Within r2SCAN+rVV10 with HSE06 band edges, CuPd(110) on BaWO4(101) (scheelite structure) is found to have an electron barrier of 2.80 eV.
W(110)/pseudobrookite-structured Ta3N5(110) was studied in r2SCAN+rVV10 with HSE06 band edges, where its electron barrier equals 0.30 eV.
Within r2SCAN+rVV10 with HSE06 band edges, RuAl(110)/antifluorite-structured Li2O(111) is found to have an electron barrier of 4.27 eV.
Within r2SCAN+rVV10 with HSE06 band edges, P21/m MoTe2(001) on I41/amd ZrSiO4(100) (remark: this method failed a lab check: a barrier's change between two metals on one substrate) is found to have an electron barrier of 2.20 eV and a hole barrier of 4.29 eV.
a film of Nb3Te4(10-10) on AgInS2(101) was studied in r2SCAN+rVV10 with HSE06 band edges (remark: this method failed a lab check: a barrier's change between two metals on one substrate), where its electron barrier equals 0.57 eV and its hole barrier equals 0.88 eV.
P-3m1 PtSe2(0001) on F-43m AlSb(110) was studied in r2SCAN+rVV10 with HSE06 band edges (remark: this method failed a lab check: a barrier's change between two metals on one substrate), where its electron barrier equals 1.05 eV and its hole barrier equals 0.50 eV.
Within r2SCAN+rVV10 with HSE06 band edges, a film of Ti(0001) on trigonal Pr2O3(0001) (remark: this method failed a lab check: a barrier's change between two metals on one substrate; 4f levels left out) is found to have an electron barrier of 0.73 eV and a hole barrier of 4.46 eV.
the InAs(100)/Lu5Si3 interface was studied in r2SCAN with HSE06 band edges (remark: this method failed its lab check), where its electron barrier equals -0.50 eV and its hole barrier equals 0.75 eV.
the Si(100)/V3Si interface, with segregated As was studied in r2SCAN with HSE06 band edges (remark: this method failed its lab check), where its electron barrier equals 0.45 eV and its hole barrier equals 0.67 eV.
the BAs(110)/Cr3Si interface was studied in r2SCAN with HSE06 band edges (remark: this method failed a lab check: a barrier's change between two contacts on one III–V crystal; this method failed a lab check: a barrier's change between two nitrides or other such compounds on Si or Ge), where its electron barrier equals 1.15 eV and its hole barrier equals 0.61 eV.
monolayer α-In2Se3 (tetrahedral In down) on Re(10-10) was studied in r2SCAN+rVV10 with HSE06 band edges (remark: the sheet didn't stay whole; this method failed a lab check: a barrier's change between two contacts, against spectra), where its electron barrier equals 0.262 eV and its hole barrier equals 1.276 eV.
Within r2SCAN with HSE06 band edges, the AlGaSb2(110)/TiSi interface (remark: this method failed a lab check: a barrier's change between two contacts on one III–V crystal; this method failed a lab check: a barrier's change between two nitrides or other such compounds on Si or Ge) is found to have an electron barrier of 0.49 eV and a hole barrier of 0.35 eV.